Computed values

crystal; symmetry; theory; formation energy [eV/atom]
VRuIr; Cmcm; r²SCAN; -0.32